Q: What does transition-state theory on r2SCAN+rVV10 give for the reaction O-H* + HfCp2Me2 → O-Hf(C5H5)2Me* + CH4 (HfCp2Me2 = bis(cyclopentadienyl)dimethylhafnium) at a full inhibitor layer of acetic acid (bound by AcOH + OH* → C2H3O2* + H2O; 3.4 per nm²) on amorphous SiO2 with 4.1 OH per nm² (1.45 nm² cell, gas at 10 Pa) (remark: not checked against measurements; a spectator ligand has slipped on or left its metal; one patch of a glass that a learned potential made; the slab has a lower form; with estimated vibrations)?
A: The log10 of the net rate per site in s⁻¹, ignoring competing reactions (150 °C) is -12.0, the log10 of the net rate per site in s⁻¹, ignoring competing reactions (250 °C) is -10.0 and the log10 of the net rate per site in s⁻¹, ignoring competing reactions (350 °C) is -8.7.

Task: estimate the transition-state theory on optB88-vdW//r2SCAN+rVV10 result for the reaction [C5H13O2Si]* + Ru(tmm)(CO)3 → [C5H13O2Si]Ru(tmm)(CO)2* + CO (Ru(tmm)(CO)3 = tricarbonyl(trimethylenemethane)ruthenium) at a full inhibitor layer of trimethoxy(propyl)silane (bound by Si(nPr)(OMe)3 → SiC5H13O2* + CH2O* + ½ H2; 2.0 per nm²) on bare Mo(110) (1.54 nm² cell, gas at 10 Pa) (remark: not checked against measurements; from a constrained structure, not a true saddle; the final products' energy is unknown; with estimated vibrations).
Answer: log10 of the net rate per site in s⁻¹, ignoring competing reactions (150 °C) -16.2, log10 of the net rate per site in s⁻¹, ignoring competing reactions (250 °C) -13.7 and log10 of the net rate per site in s⁻¹, ignoring competing reactions (350 °C) -11.9

Q: What does transition-state theory on HSE06-D3(BJ)//r2SCAN+rVV10 give for the reaction N-H* + HfCl4 → N-HfCl3* + HCl at a full inhibitor layer of 1,2,4-triazole (bound by triazole + NH2* → C2H2N3* + NH3; 3.4 per nm²) on amorphous Si₃N₄ surface with 4.3 NH₂ nm⁻² and 4.3 NH nm⁻² (1.16 nm² supercell, gas pressure 10 Pa) (remark: not checked against measurements; its edge-sharing tetrahedra may be unusually reactive; one patch of a glass that a learned potential made; the slab has a lower form; with estimated vibrations)?
A: The log10 of the net rate per site in s⁻¹, ignoring competing reactions (150 °C) is -9.8, the log10 of the net rate per site in s⁻¹, ignoring competing reactions (250 °C) is -5.5 and the log10 of the net rate per site in s⁻¹, ignoring competing reactions (350 °C) is -3.6.

Task: estimate the transition-state theory on ωB97M-V//r2SCAN+rVV10 result for the reaction [C4H12NSi]H* + Hf(NMe2)4 → [C4H12NSi]Hf(NMe2)3* + HNMe2 (Hf(NMe2)4 = tetrakis(dimethylamido)hafnium) at a full inhibitor layer of bis(dimethylamino)dimethylsilane (bound by SiMe2(NMe2)2 + 2 H* → SiC4H13N* + C2H7N; 2.0 per nm²) on OH-terminated a-WO₃ (4.1 OH/nm²) as a model for tungsten native oxide (1.46 nm² supercell, gas pressure 10 Pa) (remark: not checked against measurements; a structure isn't fully relaxed; from a constrained structure, not a true saddle; one patch of a glass that a learned potential made; other bonds change too; the reference layer relaxed to a lower form; with estimated vibrations).
Answer: log10 of the net rate per site in s⁻¹, ignoring competing reactions (150 °C) -14.7, log10 of the net rate per site in s⁻¹, ignoring competing reactions (250 °C) -13.0 and log10 of the net rate per site in s⁻¹, ignoring competing reactions (350 °C) -11.8

Task: estimate the transition-state theory on optB88-vdW//r2SCAN+rVV10 result for the reaction O-H* + Ru(EtCp)2 → O-Ru(EtCp)* + EtCpH (Ru(EtCp)2 = bis(ethylcyclopentadienyl)ruthenium) at a full inhibitor layer of (dimethylamino)trimethylsilane (bound by SiMe3(NMe2) + H* → SiC3H9* + C2H7N; 3.4 per nm²), less one molecule per cell, on 2×1 reconstruction of Si(100) with one OH and one H coadsorbed on each dimer and OH at the same end of every dimer in a row (1.18 nm² supercell, gas pressure 10 Pa) (remark: not checked against measurements; a higher saddle may lie on the way; a spectator ligand has slipped on or left its metal; an unconfirmed saddle; the separated products may be too high; with estimated vibrations).
Answer: log10 of the net rate per site in s⁻¹, ignoring competing reactions (150 °C) -33.3, log10 of the net rate per site in s⁻¹, ignoring competing reactions (250 °C) -27.5 and log10 of the net rate per site in s⁻¹, ignoring competing reactions (350 °C) -23.6

Q: What does transition-state theory on rev-vdW-DF2//r2SCAN+rVV10 give for the reaction [C2H5O]* + Hf(NMe2)4 → NMe2* + [C2H5O]Hf(NMe2)3 (Hf(NMe2)4 = tetrakis(dimethylamido)hafnium) at a full inhibitor layer of ethanol (bound by EtOH → C2H5O* + ½ H2; 4.7 per nm²) on clean (111) facet of Cu (1.48 nm² supercell, gas pressure 10 Pa) (remark: not checked against measurements; from a constrained structure, not a true saddle; the separated products may be too high; with estimated vibrations)?
A: The log10 of the net rate per site in s⁻¹, ignoring competing reactions (150 °C) is -8.3, the log10 of the net rate per site in s⁻¹, ignoring competing reactions (250 °C) is -7.7 and the log10 of the net rate per site in s⁻¹, ignoring competing reactions (350 °C) is -7.3.

Task: estimate the transition-state theory on optB88-vdW//r2SCAN+rVV10 result for the reaction [C3H7O]* + Hf(NMe2)4 → NMe2* + [C3H7O]Hf(NMe2)3 (Hf(NMe2)4 = tetrakis(dimethylamido)hafnium) at a full inhibitor layer of isopropanol (bound by iPrOH → C3H7O* + ½ H2; 4.0 per nm²) on clean (110) facet of W (1.48 nm² supercell, gas pressure 10 Pa) (remark: not checked against measurements; a structure isn't fully relaxed; from a constrained structure, not a true saddle; includes a rearrangement of the surface; the final products' energy is unknown; the top may be a constrained point on the way into the layer; with estimated vibrations).
Answer: log10 of the net rate per site in s⁻¹, ignoring competing reactions (150 °C) -24.9, log10 of the net rate per site in s⁻¹, ignoring competing reactions (250 °C) -21.4 and log10 of the net rate per site in s⁻¹, ignoring competing reactions (350 °C) -19.1

Task: estimate the transition-state theory on rev-vdW-DF2//r2SCAN+rVV10 result for the reaction RuO3(OH)* + H2 → RuHO2(OH)2* on amorphous HfO2 with 6.7 OH per nm², carrying the product of O-H* + RuO4 → O-RuO3(OH)* (1.19 nm² cell, gas at 10 Pa) (remark: not checked against measurements; its electronic state is in doubt; one patch of a glass that a learned potential made; other bonds change too; the product can fall back, so it assumes a further step that takes 1 s; with estimated vibrations).
Answer: log10 of the net rate per site in s⁻¹, ignoring competing reactions (150 °C) -18.6, log10 of the net rate per site in s⁻¹, ignoring competing reactions (250 °C) -14.5, log10 of the net rate per site in s⁻¹, ignoring competing reactions (350 °C) -11.7 and log10 of the net rate per site in s⁻¹, ignoring competing reactions (450 °C) -10.3

Task: estimate the transition-state theory on optB88-vdW//r2SCAN+rVV10 result for the reaction Et2S2 → C2H5S* + C2H5S* (Et2S2 = diethyl disulfide) on bare TiN(100) (1.16 nm² cell, gas at 10 Pa) (remark: r2SCAN+rVV10 missed its lab check on sticking probabilities; an upper limit; no saddle was found).
Answer: log10 of the net rate per site in s⁻¹, ignoring competing reactions (150 °C) 4.4, log10 of the net rate per site in s⁻¹, ignoring competing reactions (250 °C) 4.3, log10 of the net rate per site in s⁻¹, ignoring competing reactions (350 °C) 4.3 and log10 of the net rate per site in s⁻¹, ignoring competing reactions (450 °C) 4.2

Q: What does transition-state theory on HSE06-D3(BJ)//r2SCAN+rVV10 give for the reaction [C2H5O]* + Hf(NMe2)4 → NMe2* + [C2H5O]Hf(NMe2)3 (Hf(NMe2)4 = tetrakis(dimethylamido)hafnium) at a full inhibitor layer of ethanol (bound by EtOH + OH* → C2H5O* + H2O; 4.1 per nm²) on amorphous TiO2 with 4.1 OH per nm² (1.46 nm² cell, gas at 10 Pa) (remark: not checked against measurements; no saddle was found; one patch of a glass that a learned potential made; the adsorbed product is only the whole precursor, with a bridging ligand; the products lie above the transition state; with estimated vibrations)?
A: The log10 of the net rate per site in s⁻¹, ignoring competing reactions (150 °C) is 3.8, the log10 of the net rate per site in s⁻¹, ignoring competing reactions (250 °C) is 3.8 and the log10 of the net rate per site in s⁻¹, ignoring competing reactions (350 °C) is 3.7.

Task: estimate the transition-state theory on rev-vdW-DF2//r2SCAN+rVV10 result for the reaction Mo(MeCp)(CO)2(NO) → Mo(MeCp)(CO)(NO)* + CO (Mo(MeCp)(CO)2(NO) = dicarbonyl(methylcyclopentadienyl)(nitrosyl)molybdenum) at a full inhibitor layer of (dimethylamino)trimethylsilane (bound by SiMe3(NMe2) + H* → SiC3H9* + C2H7N; 2.7 per nm²) on a-Al₂O₃ with a surface OH coverage of 7.2 per nm² (1.11 nm² supercell, gas pressure 10 Pa) (remark: not checked against measurements; an unconfirmed saddle; one patch of a glass that a learned potential made; the slab has a lower form; with estimated vibrations).
Answer: log10 of the net rate per site in s⁻¹, ignoring competing reactions (150 °C) -30.2, log10 of the net rate per site in s⁻¹, ignoring competing reactions (250 °C) -24.9 and log10 of the net rate per site in s⁻¹, ignoring competing reactions (350 °C) -21.3

Task: estimate the transition-state theory on r2SCAN+rVV10 result for the reaction Ru(tmm)(CO)3 → C7H5O3Ru* + H* (by C-H scission; Ru(tmm)(CO)3 = tricarbonyl(trimethylenemethane)ruthenium) at a full inhibitor layer of butanethiol (bound by BuSH → C4H9S* + ½ H2; 5.4 per nm²), less one molecule per cell, on clean (111) facet of Pt (1.67 nm² supercell, gas pressure 10 Pa) (remark: not checked against measurements; an unconfirmed saddle; assumes that the H is carried off; with estimated vibrations).
Answer: log10 of the net rate per site in s⁻¹, ignoring competing reactions (150 °C) -10.2, log10 of the net rate per site in s⁻¹, ignoring competing reactions (250 °C) -8.6 and log10 of the net rate per site in s⁻¹, ignoring competing reactions (350 °C) -7.5

Q: What does transition-state theory on optB88-vdW//r2SCAN+rVV10 give for the reaction Hf(NEtMe)4 → C12H31HfN4* + H* (by C-H scission; Hf(NEtMe)4 = tetrakis(ethylmethylamido)hafnium) at a full inhibitor layer of trimethoxy(propyl)silane (bound by Si(nPr)(OMe)3 → SiC6H15O3* + ½ H2; 1.9 per nm²) on bare Ru(0001) (1.57 nm² cell, gas at 10 Pa) (remark: not checked against measurements; an unconfirmed saddle; assumes that the H is carried off; the inhibitors move aside, over an unknown barrier; with estimated vibrations)?
A: The log10 of the net rate per site in s⁻¹, ignoring competing reactions (150 °C) is -7.9, the log10 of the net rate per site in s⁻¹, ignoring competing reactions (250 °C) is -7.7 and the log10 of the net rate per site in s⁻¹, ignoring competing reactions (350 °C) is -7.6.

Task: estimate the transition-state theory on HSE06-D3(BJ)//r2SCAN+rVV10 result for the reaction [C2H3O2]* + Hf(NMe2)4 → NMe2* + [C2H3O2]Hf(NMe2)3* (Hf(NMe2)4 = tetrakis(dimethylamido)hafnium) at a full inhibitor layer of acetic acid (bound by AcOH + OH* → C2H3O2* + H2O; 4.1 per nm²), less one molecule per cell, on amorphous MoO3 with 4.1 OH per nm² (a model of molybdenum's native oxide) (1.46 nm² cell, gas at 10 Pa) (remark: not checked against measurements; a structure isn't fully relaxed; from a constrained structure, not a true saddle; its electronic state is in doubt; one patch of a glass that a learned potential made; the product can fall back, so it assumes a further step that takes 1 s; the reference layer relaxed to a lower form; with estimated vibrations).
Answer: log10 of the net rate per site in s⁻¹, ignoring competing reactions (150 °C) 1.4, log10 of the net rate per site in s⁻¹, ignoring competing reactions (250 °C) 0.9 and log10 of the net rate per site in s⁻¹, ignoring competing reactions (350 °C) -1.4

Task: estimate the transition-state theory on r2SCAN+rVV10 result for the reaction [C5H7O2]* + MoO2Cl2 → Cl* + [C5H7O2]MoO2Cl* at a full inhibitor layer of acetylacetone (enol) (bound by Hacac + OH* → C5H7O2* + H2O; 3.0 per nm²) on hydroxylated m-ZrO₂(1̄11) slab carrying 4.5 bridging OH per nm² (1.33 nm² supercell, gas pressure 10 Pa) (remark: not checked against measurements; an unconfirmed saddle; the product can fall back, so it assumes a further step that takes 1 s; with estimated vibrations).
Answer: log10 of the net rate per site in s⁻¹, ignoring competing reactions (250 °C) -9.5, log10 of the net rate per site in s⁻¹, ignoring competing reactions (400 °C) -10.6 and log10 of the net rate per site in s⁻¹, ignoring competing reactions (550 °C) -11.4

Q: What does transition-state theory on rev-vdW-DF2//r2SCAN+rVV10 give for the reaction C2H5O* → C2H4 + OH* at a full inhibitor layer of ethanol (bound by EtOH + OH* → C2H5O* + H2O; 5.6 per nm²) on Cu₂O(100) with 5.6 bridging OH/nm² (model of native copper oxide) (1.43 nm² periodic slab model) (remark: r2SCAN+rVV10 missed its lab check on layers' densities and losses)?
A: The log10 of the net rate per site in s⁻¹, ignoring competing reactions (150 °C) is -13.7, the log10 of the net rate per site in s⁻¹, ignoring competing reactions (250 °C) is -8.5, the log10 of the net rate per site in s⁻¹, ignoring competing reactions (350 °C) is -5.0 and the log10 of the net rate per site in s⁻¹, ignoring competing reactions (450 °C) is -2.4.